Task: estimate the HSE06 on r2SCAN geometries result for an O atom (bonded to 4 Ga; 2.81 Å from the defect) at an O vacancy holding two H (charge 0; as two H on metals; the missing O was bonded to 3 Ga; nearest metals Ga at 1.8 Å, Ga at 2.0 Å, Ga at 2.4 Å, Ga at 2.8 Å and Zn at 3.2 Å) in amorphous In-Ga-Zn-O (In:Ga:Zn = 1:4:1) (remark: such values missed their lab check; a learned potential made the glass).
Answer: quadrupole coupling C_Q of ¹⁷O 2.61 MHz

Task: estimate the r2SCAN with semicore states result for an O atom (bonded to 2 In and 1 Ga at 1.78 to 2.09 Å) in a-InGaZnO4 cooled at a rate of 270 × 10¹² K/s (defect-free, quenched sample 7) (remark: such values missed their lab check; a learned potential made the glass).
Answer: quadrupole coupling C_Q of ¹⁷O 5.66 MHz

Q: What does r2SCAN with semicore states give for an O atom (bonded to 1 In, 1 Ga and 2 Zn at 1.94 to 2.30 Å) in amorphous In-Ga-Zn-O (In:Ga:Zn = 1:3:2) (defect-free, quenched sample 5) (remark: such values missed their lab check; a learned potential made the glass; the sign means little, as η is near 1)?
A: The quadrupole coupling C_Q of ¹⁷O is 2.09 MHz.

Q: What does LAK on r2SCAN geometries give for an O atom (bonded to 3 In and 1 Zn; 2.49 Å from the defect) at an O vacancy holding one H (charge -1; as H on metal; the missing O was bonded to 1 Ga and 2 Zn; nearest metals Zn at 1.6 Å, Zn at 1.9 Å, Ga at 2.0 Å, Zn at 2.9 Å and Ga at 3.3 Å) in amorphous In-Ga-Zn-O (In:Ga:Zn = 1:1:2) (remark: such values missed their lab check; a learned potential made the glass; it may ionize in a larger cell; metals trap two of the electrons, and in HSE06 such forms are almost never as stable as charge +1)?
A: The quadrupole coupling C_Q of ¹⁷O is 3.98 MHz.

Task: estimate the HSE06 on r2SCAN geometries result for an O atom (bonded to 2 In and 2 Zn; 2.45 Å from the defect) at an O vacancy holding one H (charge -1; as H on metal; the missing O was bonded to 1 In and 3 Zn; nearest metals In at 1.4 Å, Zn at 1.8 Å, Zn at 2.1 Å, Zn at 2.7 Å and Zn at 3.3 Å) in amorphous In-Zn oxide (In:Zn = 1:3) (remark: such values missed their lab check; a learned potential made the glass; it may ionize in a larger cell; metals trap two of the electrons, and in HSE06 such forms are almost never as stable as charge +1; the sign means little, as η is near 1).
Answer: quadrupole coupling C_Q of ¹⁷O -1.67 MHz

Q: What does LAK on r2SCAN geometries give for an O atom (bonded to 2 In and 2 Zn; 3.54 Å from the defect) at an O vacancy holding one H (charge -1; as H on metal; the missing O was bonded to 1 In and 3 Zn; nearest metals In at 1.9 Å, Zn at 1.9 Å, Zn at 2.3 Å, Zn at 2.4 Å and Zn at 3.6 Å) in non-crystalline In-Zn oxide of metal composition In:Zn = 1:2 (remark: such values missed their lab check; a learned potential made the glass; it may ionize in a larger cell; metals trap two of the electrons, and in HSE06 such forms are almost never as stable as charge +1)?
A: The quadrupole coupling C_Q of ¹⁷O is -1.49 MHz.

Q: What does HSE06 on r2SCAN geometries give for an O atom (bonded to 1 In and 3 Zn; 3.93 Å from the defect) at an O vacancy holding one H (charge -1; as H on metal; the missing O was bonded to 2 In and 1 Zn; nearest metals In at 1.6 Å, In at 2.1 Å, In at 2.2 Å, Zn at 2.6 Å and Zn at 3.1 Å) in amorphous In-Ga-Zn-O (In:Ga:Zn = 3:1:1) (remark: such values missed their lab check; a learned potential made the glass; it may ionize in a larger cell; metals trap two of the electrons, and in HSE06 such forms are almost never as stable as charge +1; the sign means little, as η is near 1)?
A: The quadrupole coupling C_Q of ¹⁷O is -2.54 MHz.

Q: What does r2SCAN with semicore states give for an O atom (bonded to 3 In and 1 Ga at 2.10 to 2.27 Å) in non-crystalline In-Ga oxide of metal composition In:Ga = 3:1 (defect-free, quenched sample 1) (remark: such values missed their lab check; a learned potential made the glass)?
A: The quadrupole coupling C_Q of ¹⁷O is 2.05 MHz.

Q: What does LAK on r2SCAN geometries give for an O atom (bonded to 4 In; 2.67 Å from the defect) at an O vacancy holding two H (charge +2; as one H on metal and a hydroxyl; the missing O was bonded to 4 In; nearest metals In at 2.0 Å, In at 2.1 Å, In at 2.4 Å, In at 2.6 Å and In at 3.5 Å) in non-crystalline In-Zn oxide of metal composition In:Zn = 1:1 (remark: such values missed their lab check; a learned potential made the glass)?
A: The quadrupole coupling C_Q of ¹⁷O is 1.99 MHz.

Task: estimate the LAK on r2SCAN geometries result for an O atom (bonded to 2 In and 1 Zn; 3.02 Å from the defect) at an O vacancy (charge 0; the missing O was bonded to 2 In, 1 Ga and 1 Zn; nearest metals Zn at 1.8 Å, In at 1.8 Å, Ga at 2.3 Å, In at 2.6 Å and Zn at 3.3 Å) in amorphous In-Ga-Zn-O (In:Ga:Zn = 1:3:6) (remark: such values missed their lab check; a learned potential made the glass; it may ionize in a larger cell).
Answer: quadrupole coupling C_Q of ¹⁷O 2.85 MHz

Task: estimate the HSE06 on r2SCAN geometries result for an O atom (bonded to 1 In, 1 Ga and 1 Zn; 2.67 Å from the defect) at an O vacancy holding one H (charge -1; as H on metal; the missing O was bonded to 1 In and 2 Ga; nearest metals Ga at 1.9 Å, In at 2.5 Å, Ga at 2.7 Å, In at 3.0 Å and In at 3.6 Å) in amorphous In-Ga-Zn-O (In:Ga:Zn = 1:2:1) (remark: such values missed their lab check; a learned potential made the glass; metals trap two of the electrons, and in HSE06 such forms are almost never as stable as charge +1; includes a lasting rearrangement of the glass).
Answer: quadrupole coupling C_Q of ¹⁷O 5.89 MHz

Q: What does HSE06 on r2SCAN geometries give for an O atom (bonded to 3 In and 1 Ga at 1.95 to 2.39 Å) in amorphous In-Ga oxide (In:Ga = 2:1) (defect-free, quenched sample 2) (remark: such values missed their lab check; a learned potential made the glass)?
A: The quadrupole coupling C_Q of ¹⁷O is 2.71 MHz.